Computed values

Formula  Space group  Case  Method  Largest single-site spin moment (m_max) [μ_B]
CaPbCrNbO6  F-43m  -  PBE0  2.797
SrTi2HfO6  R32  at 1.5 GPa  hybrid DFT (HSE06)  0.625